First-principles data

| Formula | Symmetry | Case | Functional | Remark | Density of states N(E) averaged over approximately E_F ± 0.2 eV [states/eV per atom] |
|---|---|---|---|---|---|
| Pt3Cu4 | I4/mmm | (001) surface, 12.1 Å film | DFT-HSE06 | - | 0.342 |
| tetragonal TiW4(110) surface | No. 87 | 5.0 Å thick film | DFT-r2SCAN | - | 0.882 |
| cubic HfIr2Zn(110) surface | No. 225 | 4.4 Å thick film | DFT-HSE06 | doubtful | 0.422 |
| Sc2InS | - | (11-20) surface slab, approximately 9 Å thick, indexed in the ordered unit cell, with Te on the outermost S sites | DFT-PBEsol | - | 0.794 |
| Mg3Au2Zn4 | C2/m | - | DFT-r2SCAN | - | 0.311 |
| V2MoS6 | C2/m | sheet, 1 layer | HSE06+D3(BJ) | - | 0.219 |
| monoclinic Zr2TaSnSe8 | No. 6 | 2D slab, 2-layer slab | r2SCAN+D3(BJ)-ATM | - | 0.250 |
| tetragonal TiPt2Al(110) surface | No. 123 | 6.0 Å thick film | DFT-r2SCAN | doubtful | 0.784 |